Simulation summary

TlPaBr6 (C2/m) / r2SCAN+rVV10 / ΔE_hull: 0.0 meV per atom / atomization energy per atom: 3.70 eV atom⁻¹ / mass per unit volume: 5.19 g/cm³ / heat of formation with spin-orbit effects included: -1.422 eV atom⁻¹
Y2GeCl2 (R-3m) / r2SCAN+rVV10 / ΔE_hull: 0.0 meV per atom / atomization energy per atom: 5.03 eV atom⁻¹ / mass per unit volume: 4.06 g/cm³